Relaxed structures from a DFT study of an O vacancy near the interface of HfO2/SiO2 on Si(001)

They can include metastable forms and reference structures, such as a clean host or a free molecule. Learned potentials proposed many of the starting structures, and made any amorphous part.

A periodic cell (H8Hf66O259Si244, charge +1, net moment 1 μB), relaxed in HSE06:
577
Lattice="10.8885 10.8885 0 -10.8885 10.8885 0 1.0762 -0.3654 37.9438" pbc="T T T"
O -8.035 13.611 0.144
O -2.563 8.113 0.195
O 2.852 13.607 0.196
O -2.568 18.993 0.201
Si -1.419 9.265 0.265
Si -6.854 14.729 0.291
Si -1.435 20.154 0.271
Si 1.596 1.726 0.423
Si 2.012 7.053 0.376
Si -6.787 9.384 0.431
Si 4.104 9.391 0.436
Si 4.006 14.747 0.401
Si 1.995 17.941 0.393
Si -3.68 6.973 0.484
Si 1.589 12.607 0.453
Si -3.688 17.857 0.5
Si -1.717 3.57 0.618
Si -3.381 12.68 0.581
Si 7.5 12.684 0.564
Si -1.714 14.46 0.627
Si 0.245 8.142 1.547
Si -8.062 10.939 1.624
Si 2.826 10.934 1.64
Si 0.235 19.039 1.555
Si 3.028 5.456 1.715
Si -5.253 8.186 1.741
Si 5.632 8.189 1.749
Si -2.407 10.899 1.716
Si 8.467 10.904 1.712
Si -5.218 13.661 1.663
Si 5.673 13.653 1.688
Si -2.584 5.384 1.797
Si -2.583 16.272 1.806
Si 2.991 16.363 1.774
Si 0.099 2.761 1.851
Si 0.092 13.65 1.873
Si -1.104 6.79 2.993
Si -9.365 9.535 3.001
Si 1.523 9.525 3.006
Si -3.857 9.565 3.043
Si 7.026 9.569 3.049
Si -6.621 12.263 2.98
Si 4.267 12.256 2.998
Si -1.109 17.681 3.001
Si 1.557 4.156 3.063
Si -6.547 6.811 3.14
Si 4.339 6.796 3.125
Si 1.536 15.044 3.1
Si -1.112 1.291 3.185
Si -3.96 4.105 3.164
Si -1.113 12.175 3.198
Si -3.969 14.992 3.159
Si -2.538 2.707 4.437
Si 0.21 5.485 4.436
Si -7.981 8.198 4.391
Si -2.486 8.161 4.366
Si 2.909 8.184 4.386
Si -5.261 10.91 4.38
Si 5.626 10.908 4.393
Si -7.965 13.626 4.373
Si -2.547 13.593 4.437
Si 2.922 13.625 4.387
Si -2.489 19.053 4.37
Si -5.248 5.465 4.537
Si -10.639 10.838 4.491
Si 0.252 10.831 4.496
Si -5.25 16.352 4.535
Si 0.195 16.38 4.457
Si -1.156 4.09 5.77
Si 4.246 4.079 5.798
Si -3.833 6.833 5.8
Si 1.564 6.84 5.776
Si 7.052 6.833 5.8
Si -6.607 9.547 5.761
Si -1.157 9.493 5.792
Si 4.28 9.536 5.762
Si -3.914 12.248 5.776
Si -9.288 12.26 5.781
Si 1.6 12.255 5.788
Si 6.98 12.251 5.777
Si -1.169 14.977 5.777
Si 4.248 14.969 5.803
Si 1.564 17.736 5.779
Si -1.156 20.386 5.79
Si 0.211 2.727 7.127
Si 2.906 5.469 7.129
Si -5.23 8.19 7.131
Si 5.657 8.187 7.134
Si -2.53 10.884 7.106
Si 8.361 10.886 7.108
Si -5.257 13.615 7.133
Si 0.207 13.615 7.127
Si 5.635 13.617 7.135
Si 2.906 16.362 7.13
Si -2.498 5.447 7.158
Si 0.203 8.155 7.159
Si -7.942 10.909 7.155
Si 2.947 10.902 7.157
Si -2.505 16.337 7.163
Si 0.203 19.049 7.16
Si -1.175 1.361 8.467
Si -3.892 4.082 8.489
Si 1.558 4.114 8.482
Si -6.597 6.81 8.482
Si -1.148 6.805 8.529
Si 4.29 6.807 8.483
Si -9.321 9.53 8.491
Si -3.865 9.546 8.492
Si 1.566 9.526 8.491
Si 7.024 9.546 8.492
Si -1.178 12.248 8.466
Si -6.579 12.268 8.517
Si 4.311 12.266 8.515
Si -3.898 14.969 8.49
Si 1.556 15.003 8.48
Si -1.149 17.696 8.528
Si 2.95 2.785 9.828
Si -7.939 8.182 9.848
Si 2.949 8.18 9.849
Si 0.164 10.867 9.817
Si 11.054 10.869 9.819
Si -2.546 13.595 9.843
Si 8.345 13.596 9.844
Si 2.95 13.673 9.825
Si -5.244 5.446 9.851
Si 0.208 5.442 9.875
Si 5.642 5.445 9.853
Si -2.525 8.178 9.866
Si 8.364 8.178 9.868
Si -5.198 10.911 9.86
Si 5.693 10.911 9.859
Si 0.207 16.331 9.874
Si 1.56 1.379 11.06
Si 1.559 12.267 11.056
Si -1.205 4.085 11.182
Si -3.904 6.819 11.205
Si 1.582 6.82 11.206
Si 6.984 6.818 11.205
Si -6.535 9.533 11.187
Si 4.354 9.532 11.184
Si -1.207 14.974 11.179
Si 1.582 17.71 11.206
Si 4.312 4.105 11.261
Si -1.187 9.538 11.252
Si 9.703 9.539 11.253
Si -3.865 12.246 11.275
Si 7.025 12.246 11.274
Si 4.312 14.994 11.257
Si 0.172 2.654 12.415
Si -7.923 10.974 12.388
Si 2.967 10.975 12.382
Si 0.169 13.542 12.411
Si -2.551 5.468 12.554
Si 2.963 5.517 12.593
Si -5.209 8.18 12.622
Si 0.216 8.175 12.563
Si 5.681 8.181 12.62
Si -5.215 13.618 12.644
Si 5.673 13.618 12.641
Si -2.551 16.355 12.554
Si 2.962 16.405 12.592
Si 0.217 19.064 12.565
Si -2.561 10.849 12.684
Si 8.328 10.85 12.685
Si 1.527 4.044 13.688
Si -9.222 9.606 13.729
Si 1.668 9.607 13.721
Si 1.524 14.931 13.685
Si -1.161 6.82 13.914
Si -6.612 12.203 13.913
Si -1.104 12.213 13.906
Si 4.275 12.203 13.911
Si 9.787 12.212 13.908
Si -1.162 17.707 13.913
Si -6.639 6.92 14.036
Si 4.253 6.92 14.033
Si -3.876 15.014 14.001
Si 7.011 15.015 13.998
Si -3.887 9.48 14.138
Si 7.002 9.481 14.137
Si 2.618 2.521 15.046
Si 0.042 5.182 15.046
Si 2.615 13.408 15.043
Si 0.041 16.068 15.044
Si 0.563 0.189 15.145
Si 0.561 11.076 15.137
Si -2.164 2.976 15.154
Si -7.609 8.778 15.199
Si 3.277 8.775 15.193
Si -5.793 10.404 15.215
Si 5.093 10.403 15.213
Si -2.165 13.86 15.161
Si -5.032 5.765 15.295
Si 5.859 5.767 15.294
Si -2.651 7.845 15.451
Si 8.239 7.847 15.45
O 1.562 1.4 15.589
O -1.052 4.088 15.648
O 1.561 12.285 15.588
O -1.052 14.974 15.65
O -3.829 6.764 15.753
O 7.061 6.767 15.757
H 0.825 5.803 16.136
H 0.826 16.691 16.132
O 3.044 3.339 16.385
O 3.041 14.232 16.378
O 0.311 10.245 16.532
O -2.727 13.094 16.492
O 8.16 13.099 16.483
O 0.322 21.144 16.548
H -5.516 10.829 16.617
H 5.369 10.829 16.615
O 5.135 5.385 16.703
O 2.49 8.649 16.66
O 5.138 16.274 16.708
O 2.499 19.548 16.671
O -1.986 8.096 16.945
O -1.979 18.993 16.94
Si 1.284 9.361 17.499
Si 1.294 20.258 17.513
Si 2.584 3.394 17.93
Si 2.579 14.288 17.923
O -4.428 14.412 17.923
O 6.464 14.413 17.925
O -0.852 5.925 17.986
Si -3.027 13.606 17.991
Si 7.864 13.605 17.984
O -0.853 16.822 17.984
O 1.065 3.992 18.068
Si 5.311 4.64 18.11
O 1.063 14.89 18.061
Si 5.312 15.526 18.114
Si -1.098 7.514 18.179
O 0.337 8.255 18.201
Si -1.094 18.411 18.176
O 0.343 19.148 18.205
O -1.67 3.486 18.475
O -8.218 12.8 18.542
O 2.653 12.802 18.529
O -1.673 14.382 18.474
O 3.818 4.219 18.614
Si -0.391 4.502 18.626
O 3.819 15.101 18.612
Si -0.393 15.398 18.622
O -8.917 10.268 18.679
O 1.961 10.267 18.656
O 7.501 12.367 18.931
O -3.39 12.378 18.952
O -4.95 5.564 19.291
O 5.938 5.569 19.284
Si -8.818 11.661 19.494
Si 2.051 11.658 19.472
O -1.857 7.752 19.626
O -1.855 18.655 19.621
O 0.57 1.283 19.875
O 0.551 12.161 19.864
O -4.215 10.08 19.974
O 6.686 10.072 19.959
O -0.183 4.734 20.204
Si -3.349 11.439 20.247
Si 7.557 11.429 20.224
O -0.181 15.625 20.199
O 9.145 11.135 20.448
O -1.761 11.14 20.475
Si -4.515 5.184 20.802
O -7.95 11.498 20.843
O 2.925 11.488 20.816
Si -4.516 16.076 20.795
Si -0.483 1.034 21.043
Si -0.488 11.922 21.047
O -3.073 4.541 21.104
O -3.076 15.427 21.091
Si -1.689 7.986 21.221
Si -1.687 18.88 21.218
Hf -4.891 8.795 21.283
Hf 6.004 8.795 21.271
O 5.27 15.046 21.435
O -5.62 15.054 21.434
O -4.528 6.653 21.51
O 6.364 6.659 21.499
O -0.544 8.956 21.634
O -3.825 12.112 21.628
O 7.089 12.11 21.605
O -0.54 19.841 21.643
O 3.245 5.776 21.67
O 3.249 16.658 21.683
Hf -1.175 4.468 21.814
Hf -1.18 15.355 21.805
O -0.853 2.414 21.891
O -6.732 8.239 21.897
O 4.161 8.243 21.905
O -0.845 13.304 21.897
O -3.043 8.545 22.033
O 7.845 8.553 22.028
O -1.564 6.576 22.076
O 1.561 7.724 22.149
O 2.822 14.053 22.147
O -1.572 17.463 22.059
O 2.841 3.167 22.171
Si 3.88 4.383 22.191
Si 3.876 15.256 22.185
O 1.561 18.607 22.162
O 0.189 0.294 22.322
O 0.197 11.183 22.321
Si 3.017 7.202 22.374
Si 3.019 18.088 22.38
O 5.418 10.269 22.543
O -5.454 10.252 22.574
Hf 3.115 11.931 22.716
Hf -7.759 11.943 22.751
Hf 0.702 9.251 23.128
O 0.384 15.708 23.136
Hf 0.709 20.142 23.134
O 0.383 4.806 23.156
Hf -3.316 6.632 23.318
O -8.278 9.979 23.28
O 2.602 9.979 23.279
Hf -3.313 17.515 23.31
Hf -4.307 11.74 23.514
Hf 6.574 11.758 23.477
O 4.868 12.83 23.504
O -6.005 12.818 23.569
O 1.594 1.837 23.729
O 1.602 12.715 23.73
O 3.84 4.611 23.849
O -4.417 5.005 23.84
O 3.843 15.463 23.849
O -4.417 15.891 23.824
Hf -0.442 1.566 23.932
Hf -0.442 12.444 23.942
O -2.031 15.755 23.942
O -2.038 4.873 23.962
O 3.346 7.222 24.046
O -2.475 12.873 24.002
O 8.409 12.891 24.012
O -5.008 7.603 24.056
O 5.884 7.601 24.052
Hf -6.437 9.204 24.126
Hf 4.457 9.2 24.1
O 3.352 18.097 24.052
Hf 1.847 3.842 24.185
Hf 1.826 14.73 24.163
Hf -0.463 6.048 24.719
O 0.574 7.842 24.661
O -0.251 10.621 24.726
O 10.661 10.643 24.731
Hf -0.457 16.933 24.71
O 0.579 18.74 24.672
O -2.17 7.452 24.782
O 6.277 10.15 24.828
O -2.154 18.314 24.77
O -4.665 10.159 24.893
Hf 5.05 5.917 24.99
Hf -3.38 14.499 25.012
Hf 7.506 14.508 25.036
Hf 5.027 16.811 24.98
O -7.169 11.218 25.093
O 3.768 11.214 25.063
O 0.117 3.065 25.27
O 0.119 13.96 25.258
O 1.384 16.387 25.439
O 1.368 5.498 25.461
O -4.312 12.57 25.52
O 6.542 12.581 25.488
Hf 4.512 13.126 25.604
Hf -6.351 13.077 25.701
O 2.719 3.019 25.901
O 2.701 13.927 25.895
O -5.297 14.896 25.94
O 5.58 14.91 25.93
Hf 2.168 7.33 25.997
O -7.176 8.777 26.031
O 3.724 8.786 26.015
Hf 2.158 18.211 26.017
O -4.198 6.286 26.343
O 6.716 6.259 26.328
O 3.755 6.032 26.5
O 8.685 9.727 26.467
O -2.273 9.778 26.513
O 3.763 16.924 26.52
O -1.119 6.002 26.598
O -1.071 16.885 26.6
Hf 6.937 10.591 26.659
Hf -4.057 10.659 26.749
Hf 8.339 7.542 26.773
Hf -2.58 7.605 26.77
Hf -0.354 10.438 26.783
Hf 10.582 10.443 26.784
O 1.459 11.673 26.816
O 1.481 0.781 26.864
O 1.298 9.139 26.863
Hf -7.844 10.473 26.928
Hf 3.017 10.487 26.88
O -2.889 14.643 26.909
O 1.3 20.016 26.893
O -2.959 3.741 26.977
O -0.946 1.462 27.068
O -0.936 12.351 27.057
Hf 0.946 2.72 27.172
Hf 0.965 13.611 27.168
O 4.603 11.929 27.334
O -6.179 11.798 27.356
O 6.553 8.824 27.514
O -4.37 8.838 27.567
Hf -4.407 4.981 27.893
Hf -4.362 15.803 27.896
O -0.9 7.947 28.001
O -0.901 18.81 28.045
O 1.964 6.931 28.062
O 7.298 11.977 28.099
O 1.927 17.787 28.072
O -0.518 3.919 28.2
O -3.612 12.034 28.183
O -0.472 14.795 28.211
O 2.237 3.813 28.322
Hf -2.003 13.39 28.377
Hf 8.865 13.376 28.37
O 2.269 14.674 28.353
Hf 3.391 5.485 28.486
O -5.971 14.587 28.488
O 4.909 14.614 28.467
Hf 3.374 16.374 28.505
O -2.834 17.039 28.541
O -2.849 6.13 28.58
Hf -0.905 5.88 28.723
O 5.23 6.419 28.823
Hf -0.899 16.743 28.76
O -5.673 6.437 28.858
O -8.113 9.726 28.907
O 2.775 9.796 28.864
O -0.246 10.341 28.873
O 10.627 10.345 28.868
Hf 0.856 8.536 28.97
Hf 5.568 12.721 28.977
Hf 0.828 19.41 28.998
Hf -5.276 12.78 29.209
Hf 5.773 8.352 29.341
O 0.952 1.874 29.355
Hf -5.105 8.37 29.407
O 1.053 12.726 29.378
O -3.574 14.349 29.415
O 5.395 10.497 29.532
O 7.174 14.176 29.546
O -5.467 10.509 29.654
O -7.144 12.416 29.907
O 0.196 6.967 30.098
O 3.948 12.485 30.116
O 0.197 17.826 30.131
Hf 2.375 2.994 30.203
O 7.369 8.201 30.344
O -1.553 12.773 30.255
O 9.334 12.833 30.256
Hf 2.436 13.879 30.256
O 2.905 5.134 30.37
O -3.479 8.234 30.361
O 2.927 16.008 30.398
Hf -7.259 10.396 30.541
Hf 3.638 10.389 30.523
Hf 0.058 11.388 30.584
Hf 10.899 11.396 30.588
O -1.301 4.688 30.772
O -1.32 15.539 30.761
O -6.446 8.52 30.924
O 4.444 8.529 30.873
O 0.975 9.385 30.881
O 0.848 20.269 30.908
O -5.007 13.373 31.251
Hf -2.932 14.132 31.401
Hf 8.042 14.204 31.384
O 1.933 0.866 31.608
O 2.048 11.767 31.631
O 1.101 3.702 31.678
O 1.097 14.586 31.666
Si -3.131 8.409 31.928
Si 7.695 8.402 31.91
O 3.548 3.412 32.044
Si -0.249 4.524 31.984
Si -0.28 15.382 31.977
O -3.879 4.886 32.071
Hf 0.317 7.891 32.141
O 3.554 14.345 32.127
O -3.802 15.804 32.092
O -1.671 7.846 32.17
O 9.765 11.097 32.242
O -1.73 18.758 32.182
Hf 0.26 18.762 32.159
O 2.447 7.254 32.257
O 7.397 9.943 32.27
O -3.368 9.95 32.322
O -0.958 10.992 32.276
O 2.399 18.144 32.271
O 7.554 12.586 32.389
Hf 2.586 5.22 32.463
Si -6.04 13.489 32.511
Hf 2.52 16.124 32.481
O 0.401 5.84 32.623
O -3.028 12.59 32.611
O 0.363 16.707 32.622
O -4.333 7.586 32.735
O 6.504 7.581 32.741
O -7.691 9.861 32.699
O 3.35 9.914 32.716
Si 4.871 13.62 32.699
Si 8.271 11.188 32.837
O 4.74 5.955 32.937
Si -2.428 11.137 32.928
O -6.646 12.016 32.864
Hf -6.831 7.989 32.984
Hf 4.105 7.987 32.97
Si -8.157 11.381 32.997
Si 2.836 11.422 33.042
O 4.737 16.892 32.957
O -1.104 3.598 33.06
Si 6.389 5.931 33.098
Si -4.504 5.952 33.095
O 4.318 12.128 33.06
O -1.087 14.479 33.087
O 0.32 8.738 33.927
O -5.45 14.189 33.855
O 0.264 19.629 33.937
O 5.39 14.387 34.039
O 1.911 0.789 34.314
O 1.962 11.694 34.337
O 2.467 5.228 34.418
O 2.445 16.135 34.433
O -3.656 5.847 34.479
O -2.593 10.969 34.548
O 8.101 11.08 34.455
O -3.703 16.739 34.512
Si -0.895 3.45 34.74
O 3.459 7.634 34.808
Si -0.903 14.329 34.754
O 3.417 18.542 34.834
O 0.616 2.879 35.085
O 0.609 13.762 35.115
O -1.6 7.475 35.233
O 8.754 13.438 35.203
O -1.638 18.354 35.25
O 3.487 2.523 35.328
O -1.227 4.928 35.272
O -2.112 13.409 35.256
O -1.261 15.804 35.291
Si 2.474 6.478 35.44
Si -0.111 8.157 35.363
O 3.449 13.485 35.432
Si -5.774 13.664 35.384
Si -0.151 19.043 35.375
Si 1.956 1.95 35.457
Si -2.378 6.077 35.468
O -4.686 12.44 35.507
Si 1.946 12.843 35.496
Si 5.062 13.775 35.524
Si -2.41 16.951 35.489
Si 2.443 17.379 35.461
Si -3.07 12.132 35.565
Si 7.758 12.201 35.564
O 6.158 12.554 35.604
O 0.971 7.013 35.711
O 0.934 17.902 35.723
O -0.073 9.223 36.613
O -5.448 14.663 36.627
O -0.105 20.117 36.617
O 5.402 14.762 36.761
O 1.867 1.256 36.912
O 2.885 5.912 36.902
O 1.86 12.125 36.943
O 2.851 16.805 36.922
O -3.008 6.008 36.957
O 8.175 11.707 37.028
O -3.034 16.886 36.981
O -2.735 11.686 37.066
H -0.182 3.621 37.22
H -5.073 9.587 37.157
H 5.826 9.606 37.171
H -0.162 14.517 37.239
O -6.795 7.885 37.911
O 4.095 7.899 37.896
